- Zr2Co2Au [#127]: SevenNet-l3i5 (machine-learned potential) Voigt–Reuss–Hill shear modulus 39.68 GPa, Hill Young's modulus EH 109.2 GPa, C11 189.3 GPa, C12 130.6 GPa, C13 121.7 GPa, C33 191.2 GPa
- In2SeS4 [C2/m]: SevenNet-l3i5+D3(BJ) (machine-learned potential) Voigt–Reuss–Hill shear modulus 8.19 GPa, Hill Young's modulus EH 21.52 GPa, highest phonon frequency at q = 0 for the cell used in the calculation 346.3 1/cm, ν_VRH 0.314
- Cd2HgZn2Se5 [#160]: Stillinger-Weber (force field) Voigt–Reuss–Hill shear modulus 27.19 GPa, Hill Young's modulus EH 70.64 GPa, C11 105.4 GPa, C12 42.51 GPa, C13 35.32 GPa, C33 91.71 GPa
- Ba2Ga3Ge [#191]: MACE-MPA-0 (machine-learned potential) Voigt–Reuss–Hill shear modulus 25.99 GPa, Hill Young's modulus EH 62.49 GPa, C11 77.57 GPa, C12 18.26 GPa, C13 17.46 GPa, C33 56.49 GPa
- Ta6W5Co [#71]: EAM (force field) Voigt–Reuss–Hill shear modulus 87.94 GPa, Hill Young's modulus EH 232.4 GPa, highest phonon frequency at q = 0 for the cell used in the calculation 208.2 1/cm, ν_VRH 0.321, longitudinal wave velocity of the polycrystalline aggregate 4.394 km/s, S-wave velocity of the polycrystalline material 2.255 km/s
- HfZr2NbN4 [#123]: PET-OMat-S (machine-learned potential) Voigt–Reuss–Hill shear modulus 126.0 GPa, Hill Young's modulus EH 324.0 GPa, C11 418.5 GPa, C12 228.8 GPa, C13 110.6 GPa, C33 529.3 GPa
- Y4SeS7 [#1]: DFT-HSE06 Voigt–Reuss–Hill shear modulus 31.31 GPa, Hill Young's modulus EH 82.26 GPa, mixing energy relative to YS2 and YSe2 in the C2/m structure 12.20 meV/atom, ν_VRH 0.314, longitudinal wave velocity of the polycrystalline aggregate 5.425 km/s, S-wave velocity of the polycrystalline material 2.827 km/s
- Pt2AsN3 [P21]: PET-OMAD-S (machine-learned potential) Voigt–Reuss–Hill shear modulus 74.16 GPa, Hill Young's modulus EH 190.1 GPa, highest phonon frequency at q = 0 for the cell used in the calculation 791.7 1/cm, ν_VRH 0.281, longitudinal wave velocity of the polycrystalline aggregate 4.510 km/s, S-wave velocity of the polycrystalline material 2.487 km/s
- Ba5Mg [#12]: MACE-MPA-0 (machine-learned potential) Voigt–Reuss–Hill shear modulus 6.26 GPa, Hill Young's modulus EH 15.68 GPa, ν_VRH 0.252, longitudinal wave velocity of the polycrystalline aggregate 2.308 km/s, S-wave velocity of the polycrystalline material 1.330 km/s, Debye temperature derived from elastic moduli 115.2 K
- ZnAl2O4 [Cmcm]: SevenNet-0+D3(BJ) (machine-learned potential) Voigt–Reuss–Hill shear modulus 67.54 GPa, Hill Young's modulus EH 182.9 GPa, highest phonon frequency at q = 0 for the cell used in the calculation 718.5 1/cm, ν_VRH 0.354, longitudinal wave velocity of the polycrystalline aggregate 7.778 km/s, S-wave velocity of the polycrystalline material 3.697 km/s [experimental value: ZnAl2O4 (Fd-3m): Young's modulus 230 GPa (ceramic); ZnAl2O4 (gahnite, Fd-3m): shear modulus 95.1 GPa (Voigt-Reuss-Hill average, Brillouin scattering)]
- TiWMoAl [#216]: PET-OMAD-S (machine-learned potential) Voigt–Reuss–Hill shear modulus 32.80 GPa, Hill Young's modulus EH 93.10 GPa, C11 203.3 GPa, C12 186.3 GPa, C44 73.59 GPa, ν_VRH 0.419
- ZrNb2CrC4 [#160]: PET-OMat-S (machine-learned potential) Voigt–Reuss–Hill shear modulus 149.6 GPa, Hill Young's modulus EH 373.5 GPa, C11 441.0 GPa, C12 150.1 GPa, C13 163.0 GPa, C33 397.2 GPa
- MnReFe4Al6 [#12]: PET-OMat-S (machine-learned potential) Voigt–Reuss–Hill shear modulus 55.77 GPa, Hill Young's modulus EH 150.1 GPa, highest phonon frequency at q = 0 for the cell used in the calculation 407.0 1/cm, ν_VRH 0.345, longitudinal wave velocity of the polycrystalline aggregate 5.862 km/s, S-wave velocity of the polycrystalline material 2.849 km/s
- LaCoNiP2 [#119]: PET-OMat-S (machine-learned potential) Voigt–Reuss–Hill shear modulus 41.57 GPa, Hill Young's modulus EH 110.7 GPa, C11 210.5 GPa, C12 58.39 GPa, C13 90.77 GPa, C33 113.6 GPa
- Ba4Au2O [#139]: MACE-MPA-0 (machine-learned potential) Voigt–Reuss–Hill shear modulus 13.65 GPa, Hill Young's modulus EH 35.52 GPa, C11 53.14 GPa, C12 17.23 GPa, C13 19.58 GPa, C33 48.59 GPa
- HgZn4STe4 [#44]: MACE-MPA-0 (machine-learned potential) Voigt–Reuss–Hill shear modulus 19.60 GPa, Hill Young's modulus EH 51.29 GPa, ν_VRH 0.308, longitudinal wave velocity of the polycrystalline aggregate 3.510 km/s, S-wave velocity of the polycrystalline material 1.849 km/s, Debye temperature derived from elastic moduli 200.1 K
- YTaN2O [#62]: DFT-PBEsol Voigt–Reuss–Hill shear modulus 129.2 GPa, Hill Young's modulus EH 327.2 GPa, ν_VRH 0.266, longitudinal wave velocity of the polycrystalline aggregate 6.857 km/s, S-wave velocity of the polycrystalline material 3.871 km/s
- CoNiCu4 [#156]: EAM (force field) Voigt–Reuss–Hill shear modulus 58.53 GPa, Hill Young's modulus EH 154.1 GPa, C11 246.7 GPa, C12 102.1 GPa, C13 78.23 GPa, C33 248.5 GPa
- PtAg8 [I4/mmm]: PET-OMat-S (machine-learned potential) Voigt–Reuss–Hill shear modulus 26.98 GPa, Hill Young's modulus EH 73.99 GPa, C11 143.9 GPa, C12 59.36 GPa, C13 83.98 GPa, C33 117.2 GPa
- Sc3NiGa3Ge2 [#189]: SevenNet-0 (machine-learned potential) Voigt–Reuss–Hill shear modulus 23.85 GPa, Hill Young's modulus EH 65.84 GPa, C11 123.1 GPa, C12 85.32 GPa, C13 71.57 GPa, C33 125.1 GPa
- Y10FeNiTe8 [#83]: MACE-MPA-0 (machine-learned potential) Voigt–Reuss–Hill shear modulus 29.63 GPa, Hill Young's modulus EH 75.32 GPa, highest phonon frequency at q = 0 for the cell used in the calculation 183.2 1/cm, ν_VRH 0.271, longitudinal wave velocity of the polycrystalline aggregate 3.994 km/s, S-wave velocity of the polycrystalline material 2.238 km/s
- CuSbTe [#62]: PET-OMat-S (machine-learned potential) Voigt–Reuss–Hill shear modulus 15.94 GPa, Hill Young's modulus EH 42.65 GPa, ν_VRH 0.338, longitudinal wave velocity of the polycrystalline aggregate 3.304 km/s, S-wave velocity of the polycrystalline material 1.634 km/s, Debye temperature derived from elastic moduli 177.7 K
- FePt2Au [#166]: EAM (force field) Voigt–Reuss–Hill shear modulus 45.09 GPa, Hill Young's modulus EH 126.3 GPa, C11 334.1 GPa, C12 206.7 GPa, C13 163.4 GPa, C33 229.8 GPa
- Sn2Ge11Si3 [#6]: DFT-PBEsol Voigt–Reuss–Hill shear modulus 43.40 GPa, Hill Young's modulus EH 107.0 GPa, ν_VRH 0.232, empirically predicted hardness HV 6.554 GPa
- Sc8C2TeSeS2 [#12]: MACE-MPA-0 (machine-learned potential) Voigt–Reuss–Hill shear modulus 39.05 GPa, Hill Young's modulus EH 97.04 GPa, highest phonon frequency at q = 0 for the cell used in the calculation 487.8 1/cm, mixing energy relative to Sc4CSeS and Sc4CTeS in the Imma structure -0.140 meV/atom, ν_VRH 0.243, longitudinal wave velocity of the polycrystalline aggregate 5.572 km/s
- SrBiAsS6 [P312]: PET-OMAD-S (machine-learned potential) Voigt–Reuss–Hill shear modulus 14.50 GPa, Hill Young's modulus EH 39.23 GPa, highest phonon frequency at q = 0 for the cell used in the calculation 314.8 1/cm, ν_VRH 0.352, longitudinal wave velocity of the polycrystalline aggregate 3.922 km/s, S-wave velocity of the polycrystalline material 1.873 km/s
- Ca3Pd2Ga3Ge [#189]: DFT-PBEsol Voigt–Reuss–Hill shear modulus 31.37 GPa, Hill Young's modulus EH 81.12 GPa, C11 108.6 GPa, C12 49.31 GPa, C13 47.37 GPa, C33 86.48 GPa
- Zr2SeS [#7]: SevenNet-0+D3(BJ) (machine-learned potential) Voigt–Reuss–Hill shear modulus 48.88 GPa, Hill Young's modulus EH 131.6 GPa, highest phonon frequency at q = 0 for the cell used in the calculation 299.1 1/cm, mixing energy relative to ZrS and ZrSe in the I41md structure 11.96 meV/atom, ν_VRH 0.346, longitudinal wave velocity of the polycrystalline aggregate 5.632 km/s
- K5LiSb2 [R-3m]: PET-OMAD-S+D3(BJ) (machine-learned potential) Voigt–Reuss–Hill shear modulus 7.11 GPa, Hill Young's modulus EH 18.53 GPa, C11 33.70 GPa, C12 13.36 GPa, C13 1.90 GPa, C33 39.29 GPa
- FeCoPt4Ni3 [#8]: EAM (force field) Voigt–Reuss–Hill shear modulus 54.34 GPa, Hill Young's modulus EH 150.0 GPa, highest phonon frequency at q = 0 for the cell used in the calculation 247.3 1/cm, mixing energy relative to Fe2Pt4Ni3 and Co2Pt4Ni3 in the C2/m structure -0.799 meV/atom, ν_VRH 0.380, longitudinal wave velocity of the polycrystalline aggregate 4.204 km/s
- Cd4Sn3GeAs8 [#5]: PET-MAD-S 1.6 (machine-learned potential) Voigt–Reuss–Hill shear modulus 23.82 GPa, Hill Young's modulus EH 62.49 GPa, highest phonon frequency at q = 0 for the cell used in the calculation 239.2 1/cm, mixing energy relative to CdSnAs2 and CdGeAs2 in the I-42d structure 5.209 meV/atom, ν_VRH 0.312, longitudinal wave velocity of the polycrystalline aggregate 3.958 km/s
- Cd4OSe2S [#7]: SevenNet-l3i5+D3(BJ) (machine-learned potential) Voigt–Reuss–Hill shear modulus 12.49 GPa, Hill Young's modulus EH 35.09 GPa, highest phonon frequency at q = 0 for the cell used in the calculation 373.7 1/cm, mixing energy relative to Cd4OS3 and Cd4OSe3 in the Pmn21 structure -1.074 meV/atom, ν_VRH 0.404, longitudinal wave velocity of the polycrystalline aggregate 3.722 km/s